First-principles data

tetragonal PdPtAl4 (space group P4/mmm, no. 123); r²SCAN, from the optical spectrum; intraband plasma frequency: 8.04 eV
BaCN2 (space group I4/mcm); r2SCAN; ρ_calc: 4.51 g/cm³; decomposition energy ΔEd (compound minus competing phases): -438 meV/atom; atomization energy per atom: 5.75 eV per atom; vs expt.: BaCN2 (orthorhombic, Pn21a or Pnma): density 3.11 g/cm³ (single crystal, X-ray density, X-ray diffraction)